First-principles data

Within WC, In₅RuY (P4/mmm) is found to have a density of states within about 0.2 eV of the Fermi level of 0.403 states/eV per atom.
KO₆Ru₂Sc (P4/mmm) (at 6 GPa) was studied in PBEsol, where its density of states within about 0.2 eV of the Fermi level equals 0.588 states/eV per atom.
Within vdW-DF3-opt1, MnP-type MoAs (Pnma) is found to have a density of states within about 0.2 eV of the Fermi level of 0.601 states/eV per atom.
Within PBEsol, C₂NiSc (Amm2) is found to have a density of states within about 0.2 eV of the Fermi level of 0.359 states/eV per atom, a mean Fermi velocity of 3.063 10⁵ m/s, a shear modulus (Hill average) of 105.0 GPa, a Young's modulus (Hill average) of 265.0 GPa, a Poisson's ratio (Hill average) of 0.263 and a longitudinal speed of sound in a polycrystal of 7.985 km/s.
Within LDA, Ru3CoPtNi (P4mm) (on the lattice of Fe3CoPtNi) is found to have a density of states within about 0.2 eV of the Fermi level of 1.266 states/eV per atom, a spin polarisation near the Fermi level of -6.66 % and a largest spin moment on one atom of 0.836 μB.
Within MVS, GaS (P63/mmc) (started as wurtzite) (remark: doubtful) is found to have a density of states within about 0.2 eV of the Fermi level of 0.368 states/eV per atom.
Within HSE06, CoFePd₆ (P4/mmm) (at 5 GPa) is found to have a density of states within about 0.2 eV of the Fermi level of 0.463 states/eV per atom, a spin polarisation near the Fermi level of -57.65 % and a largest spin moment on one atom of 3.751 μB.
AlAu₆La₂ (P-3m1) (+1.6% strain applied along the [0001] axis) was studied in HSE06, where its density of states within about 0.2 eV of the Fermi level equals 0.371 states/eV per atom and its uniaxial stress, positive in tension equals 0.961 GPa.
Within rMS-RPBEl, Fe2PtPdNi4 (Pmm2) is found to have a density of states within about 0.2 eV of the Fermi level of 0.661 states/eV per atom, a spin polarisation near the Fermi level of -54.62 % and a largest spin moment on one atom of 3.227 μB.
F₆PbRh (R-3) was studied in PBEsol, where its density of states within about 0.2 eV of the Fermi level equals 0.825 states/eV per atom, its spin polarisation near the Fermi level equals -82.72 % and its largest spin moment on one atom equals 0.629 μB.
Within r²SCAN+rVV10, MoS₄Se₂Ti₂ (P-3m1) (remark: doubtful) is found to have a density of states within about 0.2 eV of the Fermi level of 0.327 states/eV per atom.
Fe₅Ge₂ (C2/m) (ferromagnetic order) was studied in r2SCAN, where its density of states within about 0.2 eV of the Fermi level equals 0.517 states/eV per atom, its spin polarisation near the Fermi level equals -38.83 % and its largest spin moment on one atom equals 2.701 μB.
Within LDA, Nb₇Si (I4/mmm) (fixed V₇Si cell) is found to have a density of states within about 0.2 eV of the Fermi level of 0.802 states/eV per atom.
Within MS2, S₂Ta (R-3m) is found to have a density of states within about 0.2 eV of the Fermi level of 0.506 states/eV per atom and a mean Fermi velocity of 5.249 10⁵ m/s.
Within BEEF-vdW, CCdZr₂ (P6₃/mmc) is found to have a density of states within about 0.2 eV of the Fermi level of 0.720 states/eV per atom.
Within AM05, Co3Ge2S2 (R-3m) is found to have a density of states within about 0.2 eV of the Fermi level of 0.686 states/eV per atom, a spin polarisation near the Fermi level of 3.10 % and a largest spin moment on one atom of 0.043 μB.